{"compound": "hexagonal lanthana", "system": "iron-for-lanthanum substitution, net spin 7 μB at charge +2 and 6 μB at charge +1", "method": "r²SCAN", "remark": "the spin is unsure; from an extrapolated curve; such values missed their lab check", "lattice relaxation energy in charge state +2, starting from the relaxed structure of charge state +1 [eV]": 0.71}
{"compound": "tungsten (W)", "space_group": "Im-3m", "system": "(501) face, unreconstructed, vicinal to (100)", "method": "LDA on rescaled PBEsol geometries", "remark": "not checked against measurements", "surface energy [J m⁻²]": 4.30, "lab value": "W (Im-3m): mean surface energy 2.8 J/m² (solid-vapor surface)"}
{"compound": "amorphous indium gallium zinc oxide with an atomic ratio of In:Ga:Zn = 1:4:1", "system": "O atom (bonded to 2 In and 1 Ga; 2.60 Å from the defect) at interstitial H (charge -1; as a hydroxyl; nearest metals Ga at 2.4 Å, Ga at 2.5 Å, In at 2.5 Å, Ga at 3.3 Å and Ga at 3.5 Å)", "method": "HSE06 on r2SCAN geometries", "remark": "such values missed their lab check; a learned potential made the glass; the structure isn't a minimum in HSE06; metals trap two of the electrons, and in HSE06 such forms are almost never as stable as charge +1; includes a lasting rearrangement of the glass", "¹⁷O quadrupole coupling C_Q (eQV_zz/h) [MHz]": 5.68}
{"compound": "amorphous Si3N4 slab bearing 4.3 NH2 and 4.3 NH per square nanometer of surface", "system": "band of the symmetric N-C stretch of CH3 bonded to N (the lower in wavenumber of 2 such; one mode per cell) at the reacting site after the step N-H* + Hf(NMe2)4 → N-Hf(NMe2)3* + HNMe2, 1.2 nm² cell", "method": "rev-vdW-DF2", "remark": "not checked against measurements; one small patch, and a learned potential made the glass; the product may have lower forms", "out-of-plane IR intensity per cell [km/mol]": 1.9}
{"compound": "otherwise chlorine-covered, 2×1-reconstructed (001) surface of silicon", "system": "reaction F* + H* → HF(g) (recombinative desorption) at the two atoms of one dimer (Si-F and Si-H), 2.36 nm² cell", "method": "HSE06-D3(BJ)//r2SCAN+rVV10", "remark": "its k-points omit Γ, so the gap may be too wide; the saddle may be that of another motion", "computed band gap E_g of the thin slab with surface states at the transition-state geometry [eV]": 1.86}
{"compound": "bond cleavage in adsorbed CH3Br yielding CH3* + Br* on the Mo/Si termination of tetragonal MoSi2(110)", "method": "optB88-vdW//rev-vdW-DF2", "remark": "the same calculation in rev-vdW-DF2 missed its lab check", "activation energy (E_a) relative to the adsorbed reactant state [eV]": 0.75, "energy of the activated complex relative to the reactant in the gas phase [eV]": -0.11}
{"compound": "hydroxylated (-111) surface of monoclinic HfO2 (2.3 terminal OH/nm², 2.3 bridging OH/nm², 2.3 H2O/nm²)", "system": "O atom (in C9H21O3Ti; bonded to C and Ti, and to Hf of the surface) of the adsorbed product of the step O-H* + Ti(OiPr)4 → O-Ti(OiPr)3* + iPrOH, coverage 0.76 per nm²", "method": "r2SCAN ΔSCF on r2SCAN+rVV10 geometries", "remark": "not checked against measurements; the product may have lower forms", "ΔBE of O 1s with respect to O bonded to C and Ti in isolated gas-phase titanium tetraisopropoxide [eV]": -0.47, "initial-state part of the O 1s shift (relative to O bonded to C and Ti in gaseous Ti(OiPr)4) [eV]": 0.52, "final-state (screening) part of the O 1s shift (relative to O bonded to C and Ti in gaseous Ti(OiPr)4) [eV]": -0.99}
{"compound": "a single In adatom on Os(0001)", "method": "transition-state theory on r2SCAN+rVV10", "remark": "this method missed its lab check on barriers; only a scale, as the barrier is under 3 kT", "hopping rate per path in the easiest direction at 250 °C [s⁻¹]": 1.6e+11, "hopping rate per path in the easiest direction at 400 °C [s⁻¹]": 2.6e+11}
{"compound": "MgZnO2", "space_group": "Pmc21", "system": "interstitial Cu, an ordered alloy, in the growth that favours it most, with chemical potentials relative to the elements of 0 eV for Cu", "method": "r2SCAN with HSE06 band edges", "remark": "a lower state may be missing; not checked against measurements", "E_f(q = +1, E_F = E_VBM) [eV]": 0.19, "formation energy with the Fermi level at midgap [eV]": 2.13}
{"compound": "Pd2Al3", "space_group": "P-3m1", "system": "D513 structure, in shear on (11-20) along [0001], other stresses relaxed", "method": "r²SCAN", "remark": "the indices depend on the axes' setting, which may be turned 180° about c from the usual one", "strain normal to the shear plane at 18.4% shear strain [%]": 1.2, "strain normal to the shear plane at 19.2% shear strain [%]": 0.9, "strain normal to the shear plane at 21% shear strain [%]": 0.2}
{"compound": "SiC", "space_group": "F-43m", "system": "Fe on Si's site at the Si core of the Lomer edge dislocation, Burgers vector 1/2⟨110⟩, line along ⟨110⟩, glide plane (001), core structure: 5/7 ring, one defect per 12.3 Å of line", "method": "r²SCAN", "remark": "not checked against measurements; the crystal between the cell's cores is strongly sheared", "(+1/0) transition level above the bulk valence band maximum for the defect at the dislocation core [eV]": 0.41, "(0/-1) transition level above the bulk valence band maximum for the defect at the dislocation core [eV]": 1.01, "charge transition level ε(+1/0) in the bulk, relative to the VBM [eV]": 0.65, "charge transition level ε(0/-1) in the bulk, relative to the VBM [eV]": 0.93}
{"compound": "NiCp(NO) adsorbed on Al/Ni-terminated NiAl(110) precovered with 6.4 CH3 per nm²", "system": "0.94 nm² cell", "method": "RPBE//rev-vdW-DF2", "remark": "the same calculation in rev-vdW-DF2 missed its lab check on clean surfaces", "adsorption energy E_ads (negative = bound) [eV]": 0.47, "ΔΔE_ads vs. clean surface (positive = weaker binding) [eV]": 1.05}
{"compound": "bare Rh(111) surface", "system": "ordered monolayer of the amine C18H39N (R-NH2 → RNH2*, R = octadecyl), 4.6 molecules per nm², 2 per cell", "method": "rev-vdW-DF2", "number of gauche torsions along the tails, N_g [per cell]": 0, "average number of bonds to the surface [per molecule]": 1, "average N–Rh bond length (molecule–surface) [Å]": 2.17}
{"compound": "C adatom on Ir(111) precovered with 3.9 N atoms per nm²", "system": "1.03 nm² cell", "method": "rev-vdW-DF2", "remark": "this method missed its lab check on clean surfaces", "formation energy (reference species: CH4(g), H2(g)) [eV]": 2.02, "ΔΔE_ads vs. clean surface (positive = weaker binding) [eV]": 0.64}
{"compound": "subsurface interstitial F under the ferromagnetic Ni(111) surface", "system": "the most weakly bound atom of an adsorbed layer of 10.5 F atoms/nm² (5 per cell), with the others left on the surface, most stable site up to 2.15 Å deep", "method": "rev-vdW-DF2", "vertical offset of F above the highest atoms of the clean substrate [Å]": 0.02, "distance from the fluorine atom to its nearest nickel neighbor [Å]": 1.89, "distance between F and its nearest F neighbour in the adsorbed layer [Å]": 3.67, "Bader charge on F [e]": -0.70, "ΔM_slab [μB]": 1.0}
{"compound": "H-covered Ge(001)-2×1", "system": "reaction SnCl2(g) + H* → SnHCl2* (insertion in a surface bond) at a surface Sn atom next to Ge, 2.56 nm² cell", "method": "HSE06-D3(BJ)//r2SCAN+rVV10 with a ωB97M-V cluster correction", "remark": "not checked against measurements", "ΔE‡ (from the adsorbed state) [eV]": 1.36, "apparent barrier referenced to separated reactants [eV]": 0.50, "reverse activation energy [eV]": 1.41, "overall reaction barrier, maximum energy rise from any state to a subsequent state [eV]": 1.36}
{"compound": "corundum (aluminum oxide)", "system": "lead-for-aluminum substitution, charge 0, spin 1/2, about C3 symmetry, nucleus: Pb with 6 O at 2.10 to 2.33 Å, part of the defect and with the most spin", "method": "HSE", "remark": "the isotropic part lacks core polarization", "isotropic ²⁰⁷Pb hyperfine coupling a [MHz]": 42452, "b for ²⁰⁷Pb (A∥ = a + 2b) [MHz]": 43.4}
{"compound": "the reaction Sc(MeCp)3* + H* → Sc(MeCp)2* + MeCpH* on Sc/Si-terminated ScSi(010) (axes c < a < b)", "system": "MeCpH: 1-methylcyclopentadiene", "method": "harmonic transition-state theory on RPBE//rev-vdW-DF2", "remark": "an adsorbed state has a lower form, perhaps behind a barrier; the saddle is only one stage's, and another may be higher; DFT didn't follow the whole path", "log10(k_f/s⁻¹) at 200 °C, per site at unit coverages": 1.0, "log10(k_f/s⁻¹) at 300 °C, per site at unit coverages": 3.1, "log10(k_f/s⁻¹) at 400 °C, per site at unit coverages": 4.6}
{"compound": "ZB indium(III) phosphide", "system": "complex of a nitrogen-for-phosphorus substitution and a cadmium-for-indium substitution, charge -1, atom: N with 3 In at 2.20 to 2.21 Å and 1 Cd at 2.30 Å, part of the defect", "method": "PBEsol ΔSCF on r2SCAN geometries", "remark": "such values missed their lab check; one k-point can split like atoms by about 0.3 eV", "ΔE_B(N 1s) relative to N_P (q = 0) [eV]": -0.49}
{"compound": "gaseous AsH2(SMe)", "system": "name: (methanethiolato)arsine", "method": "G0W0@ωB97X-D3(BJ)//ωB97X-D3(BJ)", "remark": "not checked against measurements", "ionisation energy of occupied level 8, counted from the highest, degenerate levels grouped [eV]": 21.5, "ionisation energy of occupied level 9, counted from the highest, degenerate levels grouped [eV]": 24.4}
{"compound": "the reaction SiH3N(CH3)2* → N(CH3)2* + SiH3* on Ni/Si-terminated NiSi(111) precovered with 0.6 iPr-dad per nm²", "system": "1.54 nm² cell, iPr-dad: 1,4-diisopropyl-1,4-diazabutadiene", "method": "harmonic transition-state theory on r2SCAN+rVV10//rev-vdW-DF2", "remark": "the same calculation in rev-vdW-DF2 missed its lab check on clean surfaces' barriers; may be too fast, as any rise to the separated fragments isn't counted", "log10 γ (reaction probability per gas-phase collision with the surface, no blocking by the layer, 300 °C)": 0.0}
{"compound": "the reaction RuF5* → RuF4* + F* on Ru/Si-terminated CsCl-type RuSi(110) precovered with 6.2 Cl per nm²", "system": "0.97 nm² cell", "method": "rev-vdW-DF2", "remark": "this method missed its lab check on clean surfaces' barriers; the surface itself rearranges; an adsorbed state may be short-lived; the saddle has no imaginary mode on a rigid slab; the search may have missed a lower arrangement of the layer", "activation energy (E_a) relative to the adsorbed reactant state [eV]": 0.03}
{"compound": "zinc-blende aluminium phosphide", "system": "selenium-for-phosphorus substitution", "method": "r2SCAN with HSE06 band edges", "remark": "a further charge may be stable; this method missed its lab check", "most positive stable charge state [e]": 1, "lowest charge state that is stable [e]": 0.00}
{"compound": "zinc-blende GaAs", "space_group": "F-43m", "system": "interstitial W, charge +3, spin 3/2, about Td symmetry, nucleus: Ga with 4 As at 2.44 to 2.47 Å, 6.23 Å from the atom with the most spin, mean of 12 alike", "method": "DD-PBE0 on HSE06 geometries", "remark": "the isotropic part lacks core polarization", "A_iso(⁶⁹Ga) [MHz]": 1.83, "axial hyperfine coupling constant b of ⁶⁹Ga (with A∥ = a + 2b) [MHz]": 0.18}